ordered Ta0.375Nb0.625 (space group P4/mmm), (110) slab, 9.3 Å slab by DFT-r2SCAN -> work function Φ 4.67 eV
MgY2Sc (space group P4mm), (110) slab, 9.9 Å slab by SCAN+rVV10 (remark: doubtful: it includes the strain energy of another functional's geometry) -> γ_surf 1.11 J m⁻²